At the r2SCAN level, LaPd8Al4 [I4/mmm] shows a shear modulus of 49.8 GPa, a Young's modulus of 134 GPa, a Poisson ratio of 0.34, a density of 8.74 g/cm³, a hydrostatic bulk modulus of 143 GPa and a universal anisotropy index of 0.39.
According to r²SCAN+U, ZnSnVF₆ [P3̄1c] has a shear modulus of 21.3 GPa, a Young's modulus of 58.2 GPa, a Poisson ratio of 0.37, a density of 4.49 g/cm³, a hydrostatic bulk modulus of 70.7 GPa and a universal anisotropy index of 1.1.
At the r2SCAN level, MgNi6Si6 [P6/mmm] shows a shear modulus of 87.6 GPa, a Young's modulus of 226 GPa, a Poisson ratio of 0.29, a density of 5.84 g/cm³, a hydrostatic bulk modulus of 179 GPa and a universal anisotropy index of 0.48.
According to r2SCAN, SrAg₂Al₃ [P6/mmm] has a shear modulus of 51.1 GPa, a Young's modulus of 125 GPa, a Poisson ratio of 0.22, a density of 5.27 g/cm³, a hydrostatic bulk modulus of 75.2 GPa and a universal anisotropy index of 0.04.
At the r2SCAN level, Cr2OSe [P21/m] shows a shear modulus of 25.2 GPa, a Young's modulus of 69.1 GPa, a Poisson ratio of 0.37, a density of 5.39 g/cm³, a hydrostatic bulk modulus of 82.0 GPa and a universal anisotropy index of 4.5.
According to r2SCAN, Sr₈PtSi₂O₁₄ [C2] has a shear modulus of 40.9 GPa, a Young's modulus of 107 GPa, a Poisson ratio of 0.31, a density of 5.35 g/cm³, a hydrostatic bulk modulus of 91.0 GPa and a universal anisotropy index of 0.65.
Experiment gives KRuO4 (I41/a) a density of 3.32 g/cm³. According to r2SCAN, scheelite-type KRuO₄ has a shear modulus of 12.1 GPa, a Young's modulus of 31.4 GPa, a Poisson ratio of 0.30, a density of 3.37 g/cm³, a hydrostatic bulk modulus of 25.6 GPa and a universal anisotropy index of 0.94.
According to r2SCAN, CsMoF7 [Pa-3] has a shear modulus of 6.8 GPa, a Young's modulus of 17.8 GPa, a Poisson ratio of 0.31, a density of 4.03 g/cm³, a hydrostatic bulk modulus of 15.9 GPa and a universal anisotropy index of 0.96.
According to r2SCAN, Hf₂CrRh [P4/mmm] has a shear modulus of 76.4 GPa, a Young's modulus of 198 GPa, a Poisson ratio of 0.30, a density of 12.6 g/cm³, a hydrostatic bulk modulus of 161 GPa and a universal anisotropy index of 0.06.
At the r2SCAN level, CuAu₈ [I4/mmm] shows a shear modulus of 20.5 GPa, a Young's modulus of 59.0 GPa, a Poisson ratio of 0.44, a density of 17.9 g/cm³, a hydrostatic bulk modulus of 155 GPa and a universal anisotropy index of 0.90.
Experiment gives RuO2 (phase not stated) a bulk modulus of 270 GPa (single crystal, isothermal, K' assumed 4, diamond anvil cell XRD). Experiment gives RuO2 (rutile, P42/mnm) a density of 6.97 g/cm³. At the r2SCAN level, RuO₂ [P2₁/c] shows a shear modulus of 128 GPa, a Young's modulus of 328 GPa, a Poisson ratio of 0.29, a density of 7.24 g/cm³, a hydrostatic bulk modulus of 251 GPa and a universal anisotropy index of 0.87.
According to r2SCAN, Ca3Ag2InAl6 [R-3m] has a shear modulus of 40.7 GPa, a Young's modulus of 101 GPa, a Poisson ratio of 0.24, a density of 4.07 g/cm³, a hydrostatic bulk modulus of 65.8 GPa and a universal anisotropy index of 0.06.
According to r²SCAN+rVV10, C₁₂H₂₄Cl₂CuMn₂N₄O₈ [P1̄] has a shear modulus of 9.5 GPa, a Young's modulus of 24.5 GPa, a Poisson ratio of 0.29, a density of 1.97 g/cm³, a hydrostatic bulk modulus of 18.5 GPa and a universal anisotropy index of 0.98.
According to r2SCAN, BaY₂MnS₅ [I4/mcm] has a shear modulus of 33.9 GPa, a Young's modulus of 87.2 GPa, a Poisson ratio of 0.28, a density of 4.33 g/cm³, a hydrostatic bulk modulus of 67.4 GPa and a universal anisotropy index of 0.16.
Measurements on Pb2Pd(SeO3)2Cl2 (monoclinic) find a density of 5.897 g/cm³ (calculated from X-ray cell). At the r2SCAN level, Pb₂Pd(SeO₃)₂Cl₂ [P2₁/c] shows a shear modulus of 14.2 GPa, a Young's modulus of 37.6 GPa, a Poisson ratio of 0.32, a density of 5.84 g/cm³, a hydrostatic bulk modulus of 34.7 GPa and a universal anisotropy index of 2.4.
Experimentally, EuSe (Fm-3m) has a density of 6.45 g/cm³ (halite) and a bulk modulus of 52 GPa (298 K). According to r²SCAN+rVV10, rocksalt EuSe has a shear modulus of 35.6 GPa, a Young's modulus of 86.2 GPa, a Poisson ratio of 0.21, a density of 6.83 g/cm³, a hydrostatic bulk modulus of 49.5 GPa and a universal anisotropy index of 1.1.
According to r2SCAN, CrCoNiRh [Pmmm] has a shear modulus of 116 GPa, a Young's modulus of 287 GPa, a Poisson ratio of 0.24, a density of 9.33 g/cm³, a hydrostatic bulk modulus of 182 GPa and a universal anisotropy index of 0.62.
At the r2SCAN level, Ca₆In₂O [Fm3̄m] shows a shear modulus of 12.9 GPa, a Young's modulus of 34.7 GPa, a Poisson ratio of 0.34, a density of 3.28 g/cm³, a hydrostatic bulk modulus of 36.8 GPa and a universal anisotropy index of 17.
According to r2SCAN, NbZn₁₆ [Cmcm] has a shear modulus of 38.9 GPa, a Young's modulus of 104 GPa, a Poisson ratio of 0.33, a density of 7.68 g/cm³, a hydrostatic bulk modulus of 101 GPa and a universal anisotropy index of 1.0.
At the r²SCAN+U level, NiSb3(PO4)6 [R3] shows a shear modulus of 48.4 GPa, a Young's modulus of 119 GPa, a Poisson ratio of 0.23, a density of 3.76 g/cm³, a hydrostatic bulk modulus of 72.3 GPa and a universal anisotropy index of 0.32.
At the r2SCAN level, Ca₃Pd₂Zn₂As₄ [P3̄m1] shows a shear modulus of 33.9 GPa, a Young's modulus of 87.9 GPa, a Poisson ratio of 0.30, a density of 5.43 g/cm³, a hydrostatic bulk modulus of 69.2 GPa and a universal anisotropy index of 0.36.
At the r²SCAN+U level, Mg₁₄ZnNiO₁₆ [Pmmm] shows a shear modulus of 129 GPa, a Young's modulus of 309 GPa, a Poisson ratio of 0.20, a density of 4.02 g/cm³, a hydrostatic bulk modulus of 171 GPa and a universal anisotropy index of 0.13.
According to r2SCAN, Ca5MgS6 [C2/m] has a shear modulus of 43.4 GPa, a Young's modulus of 106 GPa, a Poisson ratio of 0.22, a density of 2.60 g/cm³, a hydrostatic bulk modulus of 63.4 GPa and a universal anisotropy index of 0.13.
At the r²SCAN+rVV10 level, SrLa₄Y₃Se₈ [R3̄m] shows a shear modulus of 37.3 GPa, a Young's modulus of 96.0 GPa, a Poisson ratio of 0.29, a density of 6.04 g/cm³, a hydrostatic bulk modulus of 75.3 GPa and a universal anisotropy index of 2.9.